DFT results

We ran r²SCAN+rVV10 on the band of the Hf-Cl stretch of Cl bonded to Hf (mixed with the torsion of OH bonded to Si; one mode per cell) at the reacting site before the step O-H* + O-HfCl3* → (O)2HfCl2* + HCl (earlier: HfCl4 binds at O-H and loses Cl as HCl) on a-SiO2 with 4.1 surface OH sites per nm² (supercell cross-section 1.5 nm²) (remark: not checked against measurements; one small patch, and a learned potential made the glass; less sure, as it couples to atoms that were held) and found that its infrared intensity (per cell, field normal to the surface) is 27 km/mol.

We ran harmonic transition-state theory on r²SCAN+rVV10//rev-vdW-DF2 on the reaction AlH(iPr-amd)* → AlH* + iPr-amd* on Al/Co-terminated CoAl(110) (iPr-amd: N,N'-diisopropylacetamidinate) (remark: the same calculation in rev-vdW-DF2 missed its lab check on barriers; a much lower path may exist; DFT didn't follow the whole path; the slab's lower magnetic state isn't used) and found that its log10 of the forward rate constant in s⁻¹ (200 °C) is -16.2, its log10 of the forward rate constant in s⁻¹ (300 °C) is -11.6, its log10 of the forward rate constant in s⁻¹ (400 °C) is -8.4 and its log10 of the backward rate constant in s⁻¹ (300 °C, per site at unit coverages) is 0.7.

When Ag on Ga's site in β-Ga2O3 (C2/m) (on the Ga site with 6 O neighbours at a mean 2.00 Å, net spin 1 μB at charge -1 and 0 μB at charge -2) is calculated with HSE06 hybrid DFT (remark: the host also self-traps holes; such values missed their lab check), the emission width at 0 K (hole capture at charge -2) is 0.49 eV.

We ran transition-state theory on optB88-vdW//r²SCAN+rVV10 on the reaction Si-H* + Mo(PhEt)2 → Si-Mo(PhEt)(PhEt·H)* (Mo(PhEt)2 = bis(ethylbenzene)molybdenum) on H-capped silicon (100)-(2×1) surface, one H on each atom of the dimers (1.18 nm² periodic slab, gas held at 10 Pa) (remark: r2SCAN+rVV10 missed its lab check on sticking probabilities; a lower path may exist; crowded by its periodic images; the saddle may be that of another motion) and found that its log10 of the reverse rate constant in s⁻¹ (250 °C) is 9.1.

We ran PBEsol ΔSCF on r²SCAN+rVV10 geometries on a Hf atom (in HfI3; bonded to 3 I, and to 3 F of the surface) of reacted HfI4 (split into HfI3 (on F) and I (on Hf)) on fluorinated monoclinic HfO2(-111), with 18.3 F per nm² (coverage 0.76 per nm²) (remark: not checked against measurements; the surface is metastable, as it has a lower form; other products may be lower; less sure for a transition metal in a compound) and found that its core-level Hf 4f7/2 binding-energy shift (relative to Hf bonded to 4 I in gaseous HfI4) is -0.27 eV.

We ran r²SCAN+rVV10 on one K atom on free-standing monolayer 1H-WS2 with a vacancy of one W and three of its S neighbours (cut from the upper face) (where it lands from above, in a periodic sheet of 77 atoms) and found that its highest filled level relative to the vacuum (on the atom's side) is -4.53 eV and its lowest empty level relative to the vacuum (on the atom's side) is -4.19 eV.

When reacted N2O (split into N2 (on Ti) and O (on Si and Ti)) on pristine (001) facet of C54-type TiSi2 (at a coverage of 0.64/nm²) is calculated with r²SCAN on r²SCAN+rVV10 geometries (remark: the thin slab distorts; the surface is metastable, as it has a lower form; other products may be lower), the work function with the adsorbate is 4.04 eV.

When the reaction As (second layer) + Si (top layer) → As (top layer) + Si (second layer) (direct exchange between the top two layers; the two bonded atoms swap places directly, with no adatom or vacancy to help) on clean Si(001)-2×1, strained by −3.0% in its plane (2.22 nm² cell) is calculated with HSE06-D3(BJ)//r²SCAN+rVV10 (remark: not checked against measurements; a bare dimer is flat rather than buckled in some state; its electronic state is in doubt), the activation barrier is 1.34 eV, the reverse barrier is 2.30 eV and the overall barrier (largest rise from any state to a later one) is 1.34 eV.

We ran r2SCAN meta-GGA on the Mo (bcc) grain boundary (Σ3, twist, (110) plane) with Zr solute (substituted for Mo where the boundary is most open, one solute atom per 0.84 nm² of grain boundary) (remark: this method missed its lab check) and found that its segregation energy from a substitutional site in bulk Mo (negative if bound) is 0.03 eV.

We ran r²SCAN-D4//ωB97X-D3(BJ) on an intermediate of the gas-phase oxidative addition Ru(CH2CHCHCH2)(CO)2 + H2 → RuH2(CH2CHCHCH2)(CO)2 (singlet, with both the old and the new bonds) (remark: not checked against measurements) and found that its enthalpy at 298 K relative to the separated reactants is -69.2 kJ/mol.

When RuCp2 adsorbed on Ru(10-15) precovered with 1.8 (Cp) per nm² (1.69 nm² cell) is calculated with r²SCAN+rVV10//rev-vdW-DF2 (remark: the same calculation in rev-vdW-DF2 missed its lab check on clean surfaces; an adsorbed state may be short-lived; it binds differently on the clean surface), the change in adsorption energy from the clean surface (positive if weaker) is 1.38 eV.

We ran r²SCAN + Boltzmann transport with a constant mean free path on CaPdSi (P21/c, no. 14) (r²SCAN meta-GGA geometry, axes labelled c, a, b from longest to shortest) (remark: not checked against measurements) and found that its transverse orbital magnetoresistance Δρ/ρ (averaged over three axes, with field times mean free path at 100 T nm) is 1.9 %, its transverse orbital magnetoresistance Δρ/ρ (averaged over three axes, with field times mean free path at 1000 T nm) is 50 %, its longitudinal orbital magnetoresistance Δρ/ρ (averaged over three axes, with field times mean free path at 100 T nm) is 0.91 % and its longitudinal orbital magnetoresistance Δρ/ρ (averaged over three axes, with field times mean free path at 1000 T nm) is 20 %.

We ran r²SCAN+rVV10 on the reaction Cl* + H* → HCl (ligand's removal by adsorbed hydrogen; following HCl → Cl* + H*) on pristine Ir(111) surface (periodic surface cell, 1.02 nm²) (remark: not checked against measurements) and found that its reaction energy (to the separated products) is 1.55 eV, its reaction energy (to the adsorbed products, before desorption) is 1.21 eV and its desorption energy of the gaseous product is 0.34 eV.

When the gas-phase ion-pair formation e⁻ + InMe(tBu) → In(tBu)⁺ + CH3⁻ + e⁻ is calculated with CCSD(T)//ωB97X-D3(BJ) (remark: not checked against measurements), the thermochemical threshold energy at 0 K is 7.58 eV.

When Sn on In's site next to interstitial O in bixbyite In2O3 (Ia-3) (charge -1, on the In site with 6 O at 2.13 to 2.23 Å, atom: O with 1 Sn at 2.06 Å, 3 In at 2.15 to 2.31 Å and 6 O at 2.49 to 2.65 Å, part of the defect) is calculated with r²SCAN ΔSCF (remark: such values missed their lab check), the core-level O 1s binding-energy shift (relative to the perfect crystal) is -1.43 eV, the initial-state part of the O 1s shift (relative to the perfect crystal) is -1.51 eV and the final-state (screening) part of the O 1s shift (relative to the perfect crystal) is 0.08 eV.

When the gas-phase electron–BCl(OH)2 collision process yielding the B(OH)2⁺ fragment ion, a neutral Cl atom and 2 free electrons is calculated with ωB97M-V//ωB97X-D3(BJ) (remark: not checked against measurements), the thermochemical threshold energy at 0 K is 11.93 eV.